We ran r2SCAN on potassium strontium fluoride (KSrF4) [I41/amd] and found that its Sr quadrupolar coupling constant C_Q (absolute value) is 36.6 MHz, its highest Sr NQR frequency is 6.09 MHz, its principal EFG component V_zz at the F site is 12.0 ×10²¹ V/m² and its quadrupole asymmetry parameter for fluorine is 0.05. When CaAuInAl intermetallic [C2/m] is calculated with r2SCAN, the Fermi-level DOS projected onto Ca 3d orbitals (per eV per Ca atom) is 0.34, the Fermi-level DOS projected onto Au 5d orbitals (per eV per Au atom) is 0.050, the Fermi-level DOS projected onto In 5s orbitals (per eV per In atom) is 0.038, the Fermi-level DOS projected onto In 5p orbitals (per eV per In atom) is 0.28 and the Fermi-level DOS projected onto Al 3p orbitals (per eV per Al atom) is 0.31. When Ba2PtBi6 intermetallic [P-3m1] is calculated with r2SCAN+rVV10 (remark: metallic, and in good metals electrons carry most of the heat), the Pugh's ratio B/G is 6.65, the longitudinal sound velocity v_L is 2.41 km/s, the v_t is 0.85 km/s, the mean acoustic wave velocity is 0.97 km/s, the Debye temperature θ_D is 91 K and the κ_L,min is 0.23 W/(m·K). We ran r2SCAN on V4AlGeC2 [P-6m2] and found that its principal EFG component V_zz at the Al site is -3.58 ×10²¹ V/m², its quadrupole asymmetry parameter for aluminum is 0.00, its Al quadrupolar coupling constant C_Q (absolute value) is 12.7 MHz, its highest Al NQR frequency is 3.80 MHz, its principal EFG component V_zz at the Ge site is -18.1 ×10²¹ V/m² and its quadrupole asymmetry parameter for germanium is 0.00. When PtAg5 intermetallic [Cmmm] is calculated with r2SCAN, the absorption cross section per unit volume of a small sphere in water from 400 to 700 nm is 28 μm²/μm³ and the absorption cross section per unit volume of a small sphere in water from 700 to 1350 nm is 3.2 μm²/μm³. We ran r2SCAN on La6Cu5Ga intermetallic [Cmmm] and found that its volume per atom is 24.7 Å³ per atom. We ran r2SCAN+rVV10 on Sr3CaBi2 intermetallic [Ibam] and found that its energy separation to the next valence band of the same spin is 0.33 eV. When Fe2Pt3Cu [P4/mmm] is calculated with r2SCAN, the Im ε_inter at ħω = 0.5 eV is 27, the Im ε_inter at ħω = 0.75 eV is 22, the Im ε_inter at ħω = 1 eV is 23, the Im ε_inter at ħω = 1.25 eV is 26, the Im ε_inter at ħω = 1.5 eV is 29 and the Im ε_inter at ħω = 2 eV is 27.